DFT results

[LAK on r²SCAN geometries] low-density amorphous structure of InGaZnO₄ at 5.53 grams per cubic centimetre, O atom (bonded to 2 In, 1 Ga and 1 Zn; 2.52 Å from the defect) at an O vacancy (charge 0; the missing O was bonded to 2 In, 1 Ga and 1 Zn; nearest metals Zn at 1.5 Å, Ga at 1.6 Å, In at 2.3 Å, In at 2.6 Å and Zn at 3.8 Å) (remark: such values missed their lab check; a learned potential made the glass): quadrupole coupling C_Q of ¹⁷O = 3.78 MHz
[r²SCAN] In-Zn-O in the amorphous phase (In:Zn at. ratio 5:1), O atom (bonded to 3 In and 1 Zn; 2.75 Å from the defect) at interstitial H (charge -1; as H on metal; nearest metals In at 1.9 Å, In at 1.9 Å, In at 2.1 Å, In at 3.0 Å and In at 3.2 Å) (remark: such values missed their lab check; a learned potential made the glass; usually not the lowest form at this charge): quadrupole coupling C_Q of ¹⁷O = 2.67 MHz, field-gradient asymmetry η = 0.73